Q: What does r²SCAN ΔSCF on r²SCAN+rVV10 geometries give for a surface Co atom (bonded to 9 Co, and to Cl of the adsorbate; 0.1 Å above the adsorbate-free surface's top heavy atom; one of 3 alike) beside reacted HCl (split into Cl (on Co) and H (on Co)) on bare Co(0001) (coverage 1.19 per nm²) (remark: other products may be lower; about the mean of a spin-split line)?
A: The Co 2p3/2 relative binding energy (substrate line set to zero) is -0.14 eV, the initial-state contribution to the substrate-referenced cobalt 2p3/2 binding-energy shift is -0.17 eV and the final-state contribution to the Co 2p3/2 core-level shift relative to the substrate peak is 0.03 eV.

Q: What does PBEsol ΔSCF on r²SCAN+rVV10 geometries give for a surface Co atom (bonded to 7 Si, and to I of the adsorbate; 0.5 Å below the adsorbate-free surface's top heavy atom; one of 2 alike) beside reacted SiH2I2 (split into SiH2 (on Co and Si) and 2 × I (on Co and Si)) on adsorbate-free (111) surface of CoSi2 with Si/Co/Si as its top three atomic layers (adsorbate coverage of 0.91 per nm²) (remark: its lab check passed, but had no case like this; other products may be lower)?
A: The Co 2p3/2 relative binding energy (substrate line set to zero) is -0.17 eV.